First-principles data

niobium phosphide (NbP) (I41md), free-standing (100) slab, 0.67 nm thick,, 4 atomic layers, with 2.6 N atoms/nm² adsorbed in an ordered layer on the top face by DFT (r2SCAN) (remark: magnetic here, unlike the bulk, perhaps spuriously; functionals differ widely on its moments) -> largest atomic moment, m_max 0.36 μ_B, lowest site magnetic moment (largest moment taken as positive) -0.10 μ_B, sum of local magnetic moments per 17-atom cell 0.33 μ_B
rhodium (Rh) (Fm-3m), decohesion at a (111) layer of chromium atoms substituting for rhodium, 4.0 Cr per nm² or 1 per 4 primitive cells of the plane, neutral cell, cut between atomic planes 2.19 Å apart by DFT (r2SCAN) (remark: r2SCAN probably overstates the clean faces' magnetism) -> max. atomic magnetic moment (rigid opening displacement δ = 0.25 Å) 2.78 μ_B, max. atomic magnetic moment (rigid opening displacement δ = 0.45 Å) 2.87 μ_B, max. atomic magnetic moment (rigid opening displacement δ = 0.65 Å) 2.93 μ_B, max. atomic magnetic moment (rigid opening displacement δ = 0.9 Å) 2.98 μ_B, max. atomic magnetic moment (rigid opening displacement δ = 1.4 Å) 3.04 μ_B, max. atomic magnetic moment (rigid opening displacement δ = 2.2 Å) 3.06 μ_B
ditantalum silicide (Ta2Si) (I4/mcm), free-standing [100] NW (diameter 0.83 nm), 21 atoms per repeat, as Ta14Si7 by DFT (r2SCAN) (remark: magnetic here, unlike the bulk, perhaps spuriously; functionals differ widely on its moments; another spin state competes; another spin state is nearly tied, and may conduct very differently) -> largest atomic moment, m_max 0.17 μ_B, lowest site magnetic moment (largest moment taken as positive) -0.17 μ_B, sum of local magnetic moments per 21-atom cell 0.00 μ_B
titanium (Ti) (P63/mmc), free-standing [2-1-10] NW (diameter 0.61 nm), 5 atoms per repeat by PBEsol on rescaled r²SCAN geometries (remark: partly reconstructed from the ideal cut) -> largest atomic moment, m_max 1.41 μ_B, lowest site magnetic moment (largest moment taken as positive) -0.07 μ_B, sum of local magnetic moments per 5-atom cell 1.55 μ_B
titanium nitride (TiN) (Fm-3m), decohesion at a (100) layer of vanadium atoms substituting for titanium, 2.79 V per nm² or 1 per 4 primitive cells of the plane, neutral cell, cut between atomic planes 2.12 Å apart, with Ti and N outermost on both sides by DFT (r2SCAN) -> max. atomic magnetic moment (rigid opening displacement δ = 2.2 Å) 1.66 μ_B, maximum local magnetic moment at large rigid separation 1.67 μ_B
cobalt (Co) (P63/mmc), free-standing [10-10] NW (diameter 1.19 nm), 46 atoms per repeat by DFT-PBEsol (remark: a lower magnetic state may have been missed) -> largest atomic moment, m_max 1.88 μ_B, lowest site magnetic moment (largest moment taken as positive) 1.52 μ_B, sum of local magnetic moments per 46-atom cell 76.76 μ_B
hafnium disilicide (HfSi2) (Cmcm), free-standing [001] NW (diameter 0.58 nm), 6 atoms per repeat, as Hf2Si4 by PBEsol on rescaled r²SCAN geometries -> largest atomic moment, m_max 0.00 μ_B
Ru2Al3 (I4/mmm), free-standing 0.63 nm diameter [110] nanowire, 10 atoms per repeat, as Al6Ru4 by PBEsol on rescaled r²SCAN geometries -> largest atomic moment, m_max 0.29 μ_B, lowest site magnetic moment (largest moment taken as positive) 0.00 μ_B, sum of local magnetic moments per 10-atom cell 1.16 μ_B
ditungsten nitride (W2N) (I41/amd), free-standing [110] NW (diameter 0.48 nm), 9 atoms per repeat, as W6N3 by RPBE on rescaled r²SCAN geometries (remark: partly reconstructed from the ideal cut; functionals differ widely on its moments) -> largest atomic moment, m_max 0.07 μ_B, lowest site magnetic moment (largest moment taken as positive) -0.02 μ_B, sum of local magnetic moments per 9-atom cell 0.09 μ_B
vanadium disilicide (VSi2) (P6222), (10-11) cleavage, C40 structure, a corrugated cut whose sides interlock by 0.03 Å, with Si outermost on both sides by DFT (r2SCAN) (remark: r2SCAN probably overstates the clean faces' magnetism; this cut was chosen for its relaxed work, and a flat one may break fewer bonds) -> max. atomic magnetic moment (rigid opening displacement δ = 2.6 Å) 0.66 μ_B, max. atomic magnetic moment (rigid opening displacement δ = 3.6 Å) 0.66 μ_B, maximum local magnetic moment at large rigid separation 0.67 μ_B
MoP (P-6m2), free-standing 1.21 nm diameter [2-1-10] nanowire, 26 atoms per repeat, as Mo13P13 by DFT (r2SCAN) (remark: magnetic here, unlike the bulk, perhaps spuriously; functionals differ widely on its moments; another spin state competes; another spin state is nearly tied, and may conduct very differently) -> largest atomic moment, m_max 1.02 μ_B, lowest site magnetic moment (largest moment taken as positive) -0.04 μ_B, sum of local magnetic moments per 26-atom cell 4.71 μ_B
Al3Os2 (I4/mmm), free-standing (110) slab, 0.22 nm thick,, 1 atomic layer by DFT (r2SCAN) (remark: magnetic here, unlike the bulk, perhaps spuriously) -> largest atomic moment, m_max 1.10 μ_B, lowest site magnetic moment (largest moment taken as positive) -0.01 μ_B, sum of local magnetic moments per 5-atom cell 2.17 μ_B